Computed values

We ran PBEsol+SOC on BaRuNiO6 [P312] (remark: doubtful: the gap is so narrow that the bands may be crossed or inverted) and found that its calculated electronic band gap is 0.1 eV.
When NiCr4AgS8 [F-43m] (same cell size and shape as AgCr4NiSe8) is calculated with r2SCAN, the maximum atom-resolved spin moment is 3.026 μB.
When ordered Si0.5Ge0.25Sn0.25 [P3m1] (at 1 GPa) is calculated with PBEsol, the density of states within about 0.2 eV of the Fermi energy is 0.155 states/eV per atom and the avg. Fermi velocity vF is 3.931 10⁵ m/s.
When Rh3Ti [Pm-3m] (uniaxial strain ∥ [001]: +1.5%) is calculated with PBEsol, the density of states within about 0.2 eV of the Fermi energy is 0.921 states/eV per atom, the avg. Fermi velocity vF is 4.069 10⁵ m/s, the E_strained − E_unstrained is 2.495 meV per atom and the uniaxial stress (tension positive) is 3.877 GPa.
When ordered BaHf0.75Ti0.25O3 [Amm2] is calculated with PBEsol, the θD from the mean sound velocity is 487.2 K.
We ran PBEsol on InAl2Y6Ag3 [Immm] and found that its ΔHf is -0.4 eV/atom.
When GaTlSSe [R3m] is calculated with r²SCAN+D4, the calculated lowest direct bandgap is 0.401 eV.
We ran PET-OMat-S (machine-learned potential) on ordered BaZn2AlSi0.5Ge0.5 [Amm2] and found that its V/N is 22 Å^3/atom.
When L10 AuCu [P4/mmm] (+1% uniaxial strain along [110]) is calculated with EAM (force field), the E_strained − E_unstrained is 0.258 meV per atom and the uniaxial stress (tension positive) is 0.575 GPa.
When GaK3P2O8 [C2/m] is calculated with r2SCAN, the electron effective mass m* is 0.52 mₑ.
We ran PBEsol on Pb2ZnSSe2 [Imm2] and found that its incompressibility is 35 GPa.
We ran HLE17 on AuK2As [Cmcm] and found that its electron effective mass m* is 0.48 mₑ.
When ordered Mg0.25Cd0.25Hg0.5Se [Cm] is calculated with HSE06, the calculated lowest direct bandgap is 0.868 eV.
When gallium vanadate [I-4] is calculated with PBEsol, the incompressibility is 9 GPa.
We ran LDA on ordered Ba0.5Ca0.5NiRuGe2 [C222] and found that its density of states within about 0.4 eV of the Fermi energy is 0.451 states/eV per atom and its formation energy referenced to the I-4m2 phases of CaNiRuGe2 and BaNiRuGe2 is 33.88 meV per atom.
When LaMoN3 [Pmc21] is calculated with PET-OMat-S+D3(BJ) (machine-learned potential) (remark: doubtful: it relaxed to a cell whose proportions differ from the given one's by over 8%; without LO-TO splitting), the highest optical phonon frequency at Γ is 899 cm-1.
We ran r2SCAN on SnIn4O8 [C2/m] (-2.4% [001] uniaxial strain, lateral dimensions fixed) and found that its E_strained − E_unstrained is 5.187 meV per atom and its uniaxial stress (tension positive) is -4.749 GPa.
We ran rev-vdW-DF2 on Ga7PSb6 [I-4m2] (remark: doubtful: it includes the strain energy of another functional's geometry) and found that its ΔHf is -0.1 eV/atom.
When BiZnI [Cmcm] (uniaxial strain ∥ [001]: +1.6%) is calculated with LDA, the lowest ω_opt(Γ) (< 0 if imaginary) is 10.59 cm-1.
We ran HSE06 on CoMnBaP2 [I-4m2] (remark: doubtful: the cells may be in different spin or electronic states, so their differences needn't come from the stated change) and found that its density of states within about 0.4 eV of the Fermi energy is 0.338 states/eV per atom.
We ran PET-OMAD-S (machine-learned potential) on ordered Hg0.2Cd0.8Se0.8Te0.2 [Imm2] and found that its Hill-averaged shear modulus GH is 13.97 GPa, its polycrystalline Young's modulus (Hill) is 38.24 GPa, its Poisson's ratio (Voigt–Reuss–Hill average) is 0.369, its longitudinal sound velocity vl (polycrystalline) is 3.303 km/s, its transverse sound velocity vt of the polycrystalline aggregate is 1.504 km/s and its θD from the mean sound velocity is 163.5 K.
We ran HSE06 on Ti4C [I4_1/amd] and found that its lowest ω_opt(Γ) (< 0 if imaginary) is 98.74 cm-1.
When SnCaC4N4S4 [C2] is calculated with PBEsol, the incompressibility is 30 GPa.
We ran GFN1-xTB (tight binding) on Si7C [Pmm2] (uniaxial strain ∥ [010]: +1.2%) and found that its E_strained − E_unstrained is 1.230 meV per atom and its uniaxial stress (tension positive) is 1.730 GPa.